Simulation summary

When Al4AsSb3 (Cmmm) is calculated with PBE (remark: doubtful: it includes the strain energy of another functional's geometry), the formation energy is 0.17 eV atom⁻¹.

We ran mBJ on calcite-type NiCO3 (+4.5% shear strain between [11-20] and [1-100]) and found that its calculated minimum vertical band gap is 5.171 eV.

We ran LDA on Na2SnCSiO7 (P21/m) (remark: doubtful: it includes the strain energy of another functional's geometry) and found that its formation energy is -2.28 eV atom⁻¹.

We ran PET-MAD-S 1.6 (machine-learned potential) on Sc2GaN3 (P3m1) (P3m1 order with 17% unlike pairs) and found that its atomic volume is 13.3 Å³/atom.